Cs2CdSe2O6 in R-3m, +1.5% biaxial strain in the (10-10) plane, other dimensions held | DFT-LDA | calculated electronic band gap 3.77 eV